Mg2AlInP2O10 [No. 4] by r2SCAN (remark: doubtful: the cell and its end members may not have kept one structure) -> energy of mixing ΔE_mix (reference states: MgAlPO5 and MgInPO5, both in space group P21/c) 19.16 meV/atom